compound, system, theory, remark, Ge-F distance at the transition state (a bond that the reaction forms) [Å], O-H distance at the transition state (a bond that the reaction forms) [Å], Si-H distance at the transition state (a bond that the reaction forms) [Å], scissile F–H bond length in the transition structure [Å], scissile O–H bond length in the transition structure [Å], scissile Ge–Si bond length in the transition structure [Å]
Si(111) surface with each topmost Si atom bonded to one H atom, "etch step (*Si)GeH3 + HF(g) + H2O(g) → *SiH + GeH3F(g) + H2O(g) (HF breaking the last Ge-Si back bond, with H2O as the proton's relay), lateral cell size: 1.15 nm²", r2SCAN+rVV10, the saddle covers only part of the step, 1.90, 1.10, 3.57, 1.27, 0.99, 2.99